First-principles data

Q: What does r2SCAN+U+rVV10 give for Pb$_3$MnBr$_6$Cl$_2$ (No. 12)?
A: The hole effective mass at 16° from the a axis is 1.2 mₑ, the b-axis hole mass m$_h$,b is 1.9 mₑ and the hole effective mass at 16° from the normal to the ab plane is 5.6 mₑ.

Q: What does DFT-r2SCAN give for CaPt$_2$In$_5$ (No. 71)?
A: The Bader volume averaged over Ca sites is 16.1 Å³, the Bader volume averaged over Pt sites is 27.9 Å³ and the Bader volume averaged over In sites is 22.2 Å³.

Q: What does DFT-r2SCAN give for YCuGa$_5$ (No. 123)?
A: The Ga 4p orbital occupancy per atom is 2.0 and the centroid of the occupied Ga 4p PDOS (E$_F$ = 0) is -3.73 eV.

Q: What does r2SCAN+rVV10 shifted to the HSE06 gap give for Gd(NO$_3$)(OH)$_2$ (No. 4)?
A: The long-wavelength index of refraction is 1.77, the clamped-ion dielectric permittivity ε(∞) is 3.13, the n(589 nm) is 1.79, the birefringence in the long-wavelength limit is 0.145, the refractive-index anisotropy at 589 nm is 0.154 and the V$_d$ is 46.

Q: What does DFT-r2SCAN give for the 119Sn Mössbauer spectrum of Ca$_4$In$_3$Sn (No. 123)?
A: The isomer shift at Sn nuclei (CaSnO$_3$ or SnO$_2$ standard) is 2.25 mm/s, the electric quadrupole splitting at the tin nucleus is 0.25 mm/s, the tin electric field gradient (V$_{zz}$) is -3.06 ×10²¹ V/m² and the η of the EFG at Sn is 0.00.

Q: What does DFT-r2SCAN give for Sr2Pt3Zn (P63/mmc)?
A: The reflectance dip wavelength is 660 nm and the reflectance at the local minimum of the reflection spectrum is 46 %.

Q: What does DFT-r2SCAN give for LaMnRuGe2 (I-4m2)?
A: The average volume per atom is 18.8 Å^3/atom.

Task: estimate the r2SCAN+rVV10 result for C12H13CdNO6S2 (P21).
Answer: Pugh's ratio B/G 2.52, P-wave velocity V$_P$ 3.36 km s⁻¹, shear wave velocity 1.71 km s⁻¹, Debye sound velocity v$_D$ 1.92 km s⁻¹, T$_{Debye}$ 262 K and minimum lattice thermal conductivity 0.80 W m-1 K-1